Computed values

Within MACE-MPA-0 (machine-learned potential), HfSi in Fm-3m is found to have a formation energy of -0.6 eV per atom. As measured, HfSi (Pnma) has a formation enthalpy of -142 kJ/mol (298 K).
Within PBE+U, orthorhombic Mn2PbO4 in Ama2 is found to have a formation energy of -1.7 eV per atom.
tetragonal Fe2CoNi in P4/mmm was studied in r²SCAN+rVV10 (remark: doubtful: it includes the strain energy of another functional's geometry), where its formation energy equals 0.0 eV per atom.
Within DFT (PBE), NaHo4Co10P10 in I4/m is found to have a formation energy of -0.9 eV per atom.